At the GGA-PBE level, Fe2PtPd (P4/mmm) shows a formation energy from the elements of -0.15 eV per atom.

According to PET-MAD-S 1.6 (machine-learned potential), monoclinic GeSi2N4 (Cc) has a formation energy from the elements of -0.85 eV per atom.

At the GGA-PBE level, rhombohedral ordered Sn0.3Ge0.3Si0.4 (R3m) (remark: doubtful: it includes the strain energy of another functional's geometry) shows a formation energy from the elements of 0.11 eV per atom.

At the MACE-MPA-0 (machine-learned potential) level, orthorhombic PdNi3 (Pmmm) shows a formation energy from the elements of 0.04 eV per atom.

According to PW91, orthorhombic MgBe2B2O6 (Pnnm) (remark: doubtful: it includes the strain energy of another functional's geometry) has a formation energy from the elements of -2.49 eV per atom.

According to PET-OMAD-S (machine-learned potential), tetragonal SnPbSi2Ge4 (I-4) has a formation energy from the elements of 0.10 eV per atom.

According to PET-OMat-S (machine-learned potential), orthorhombic ordered PdGe0.5Si0.5 (Pmc2_1) has a formation energy from the elements of -0.47 eV per atom.

At the GGA-PBE level, HfNb2TiO8 (Pmmm) (remark: doubtful: it includes the strain energy of another functional's geometry) shows a formation energy from the elements of -2.83 eV per atom.

According to r²SCAN, orthorhombic MgHfTiO5 (Amm2) (remark: doubtful: it includes the strain energy of another functional's geometry) has a formation energy from the elements of -3.48 eV per atom.

At the SevenNet-l3i5 (machine-learned potential) level, monoclinic Mg2ZnCd3O6 (Cm) shows a formation energy from the elements of -1.60 eV per atom.

At the GGA-PBEsol level, cubic La3YN4 (Pm-3m) shows a formation energy from the elements of -1.46 eV per atom.

At the GGA-PBEsol level, orthorhombic ordered AlP0.75As0.25 (Amm2) shows a formation energy from the elements of -0.53 eV per atom.

According to GGA-PBE, trigonal Be2BiI (P3m1) (remark: doubtful: it includes the strain energy of another functional's geometry) has a formation energy from the elements of 0.25 eV per atom.

At the GGA-PBEsol level, orthorhombic ordered InP0.4Sb0.6 (Imm2) shows a formation energy from the elements of -0.10 eV per atom.

At the PET-OMAD-S (machine-learned potential) level, Pd5PtGe3 (Amm2) shows a formation energy from the elements of -0.57 eV per atom.

At the optB88-vdW level, AgInTe2 (R-3m) (remark: doubtful: it includes the strain energy of another functional's geometry) shows a formation energy from the elements of -0.15 eV per atom. In the lab, AgInTe2 (I-42d) shows a formation enthalpy of -123 kJ/mol.